Simulation summary

## Si-H-terminated α-cristobalite SiO₂(101) (4.9 groups/nm²), (dimethylamino)trimethylsilane adsorbed, 1.63 nm² periodic slab model
transition-state theory on optB88-vdW//r²SCAN+rVV10 results
remark: not checked against measurements
150 °C rate constant for desorption as the intact molecule, as log10(k/s⁻¹): 11.3
250 °C rate constant for desorption as the intact molecule, as log10(k/s⁻¹): 12.4

## β-Si₃N₄(0001) surface terminated with 6.0 OH nm⁻² and 6.0 NH nm⁻², bis(ethylcyclopentadienyl)ruthenium adsorbed on a full inhibitor layer of bis(dimethylamino)dimethylsilane (bound by SiMe2(NMe2)2 + H* → SiC4H12N* + C2H7N; 2.0 per nm²), 1.50 nm² periodic slab model
transition-state theory on HSE06-D3(BJ)//r²SCAN+rVV10 results
remark: not checked against measurements; the slab has a lower form; with estimated vibrations
150 °C rate constant for desorption as the intact molecule, as log10(k/s⁻¹): 11.6
250 °C rate constant for desorption as the intact molecule, as log10(k/s⁻¹): 12.9